We ran transition-state theory on r²SCAN+rVV10 (no better than guessing on published processes) on the initial uptake of HfCl4 after the inhibitor pyridine (100 Pa; a layer with a one-molecule gap in each cell wherever it stays) on pair of bare Cu(111) and, as its reference, amorphous Al$_2$O$_3$ with 7.2 OH/nm² (10 Pa precursor partial pressure) (remark: this method missed its lab check on sticking probabilities; first steps on ideal surfaces, not a film's selectivity; one patch of a glass that a learned potential made; the limits are for a further step that takes 1 s or no time; the slab has a lower form; this approach missed its lab check on selectivity; uptake on Al2O3 may be too high; uptake on Cu(111) is rough) and found that its lower limit of log10 of the uptake rate on Cu(111) over that on Al2O3 (150 °C) is -7.9, its lower limit of log10 of the uptake rate on Cu(111) over that on Al2O3 (250 °C) is -9.4, its lower limit of log10 of the uptake rate on Cu(111) over that on Al2O3 (350 °C) is -7.2, its upper limit of log10 of the uptake rate on Cu(111) over that on Al2O3 (150 °C) is 0.0, its upper limit of log10 of the uptake rate on Cu(111) over that on Al2O3 (250 °C) is 0.0 and its upper limit of log10 of the uptake rate on Cu(111) over that on Al2O3 (350 °C) is 0.0.